First-principles data

At the GGA-PBE level, C substituting for N in MoN (P3m1) (1 in 18) shows a ΔE_sub of -0.2 eV.